Sn$_{2}$RhSc$_{6}$ [P-62m] by r2SCAN meta-GGA → reflectance at a wavelength of 450 nm 40 %, reflectance at a wavelength of 550 nm 44 %, reflectance at a wavelength of 633 nm 43 %, reflectance at a wavelength of 650 nm 43 %
Hf2ZnIn [P4/mmm] by r2SCAN meta-GGA → reflectance at a wavelength of 450 nm 44 %, reflectance at a wavelength of 550 nm 46 %, reflectance at a wavelength of 633 nm 50 %, reflectance at a wavelength of 650 nm 50 %
Mo$_{2}$V [Cmcm] by r2SCAN meta-GGA → reflectance at a wavelength of 450 nm 58 %, reflectance at a wavelength of 550 nm 60 %, reflectance at a wavelength of 633 nm 60 %, reflectance at a wavelength of 650 nm 61 %
AgPdHf [C2/m] by r2SCAN meta-GGA → reflectance at a wavelength of 450 nm 46 %, reflectance at a wavelength of 550 nm 44 %, reflectance at a wavelength of 633 nm 41 %, reflectance at a wavelength of 650 nm 40 %
SnInY [Cmcm] by r2SCAN meta-GGA → reflectance at a wavelength of 450 nm 56 %, reflectance at a wavelength of 550 nm 57 %, reflectance at a wavelength of 633 nm 59 %, reflectance at a wavelength of 650 nm 60 %
RuCo$_{2}$Cr [P4/mmm] by r2SCAN meta-GGA → reflectance at a wavelength of 450 nm 65 %, reflectance at a wavelength of 550 nm 67 %, reflectance at a wavelength of 633 nm 65 %, reflectance at a wavelength of 650 nm 64 %
NbPdSn [P63/mmc] by r2SCAN meta-GGA → reflectance at a wavelength of 450 nm 45 %, reflectance at a wavelength of 550 nm 45 %, reflectance at a wavelength of 633 nm 46 %, reflectance at a wavelength of 650 nm 48 %
CuPt$_{4}$Ca$_{2}$As$_{3}$ [P-4m2] by r2SCAN meta-GGA → reflectance at a wavelength of 450 nm 46 %, reflectance at a wavelength of 550 nm 46 %, reflectance at a wavelength of 633 nm 47 %, reflectance at a wavelength of 650 nm 47 %
La2Cu3In [Fmmm] by r2SCAN meta-GGA → reflectance at a wavelength of 450 nm 44 %, reflectance at a wavelength of 550 nm 55 %, reflectance at a wavelength of 633 nm 65 %, reflectance at a wavelength of 650 nm 68 %
PdBaSi [P2$_{1}$3] by r2SCAN meta-GGA → reflectance at a wavelength of 450 nm 49 %, reflectance at a wavelength of 550 nm 52 %, reflectance at a wavelength of 633 nm 48 %, reflectance at a wavelength of 650 nm 47 %
Ca3Au4Sn [R-3m] by r2SCAN meta-GGA → reflectance at a wavelength of 450 nm 62 %, reflectance at a wavelength of 550 nm 67 %, reflectance at a wavelength of 633 nm 66 %, reflectance at a wavelength of 650 nm 65 %
In$_{4}$Pd$_{2}$LaBa [Amm2] by r2SCAN meta-GGA → reflectance at a wavelength of 450 nm 56 %, reflectance at a wavelength of 550 nm 55 %, reflectance at a wavelength of 633 nm 54 %, reflectance at a wavelength of 650 nm 53 %
Ag$_{4}$YLa$_{3}$ [P4/mmm] by r2SCAN meta-GGA → reflectance at a wavelength of 450 nm 46 %, reflectance at a wavelength of 550 nm 45 %, reflectance at a wavelength of 633 nm 52 %, reflectance at a wavelength of 650 nm 54 %
Co$_{4}$AcYB$_{4}$ [P4/mmm] by r2SCAN meta-GGA → reflectance at a wavelength of 450 nm 40 %, reflectance at a wavelength of 550 nm 48 %, reflectance at a wavelength of 633 nm 52 %, reflectance at a wavelength of 650 nm 52 %
Al$_{3}$RuTi$_{2}$ [P6$_{3}$/mmc] by r2SCAN meta-GGA → reflectance at a wavelength of 450 nm 52 %, reflectance at a wavelength of 550 nm 54 %, reflectance at a wavelength of 633 nm 59 %, reflectance at a wavelength of 650 nm 61 %
Pd$_{3}$MgLa$_{2}$Si$_{4}$ [P-4m2] by r2SCAN meta-GGA → reflectance at a wavelength of 450 nm 43 %, reflectance at a wavelength of 550 nm 47 %, reflectance at a wavelength of 633 nm 51 %, reflectance at a wavelength of 650 nm 50 %